Calculated properties

| crystal | case | theory | remark | molecular desorption activation energy from the local Arrhenius slope at 250 °C [eV] | log10(k_des/s⁻¹) for molecular desorption at 150 °C | log10(k_des/s⁻¹) for molecular desorption at 250 °C | log10(k_des/s⁻¹) for molecular desorption at 350 °C | log10(k_des/s⁻¹) for molecular desorption at 450 °C |
|---|---|---|---|---|---|---|---|---|
| methylated a-SiO2 (SiOCH model) with 2.8 Si-CH3 and 1.4 OH per nm² | bis(cyclopentadienyl)dihydridomolybdenum adsorbed, cell footprint 1.45 nm² | transition-state theory on rev-vdW-DF2//r2SCAN+rVV10 | not checked against measurements; one patch of a glass that a learned potential made; the slab may have a lower form | 0.68 | 9.1 | 10.7 | 11.7 | 12.4 |